At the r2SCAN level, Pb2Sn2HgS5 (Cm) (remark: doubtful) shows a reciprocal of the direction-averaged inverse hole effective mass of 0.646 mₑ.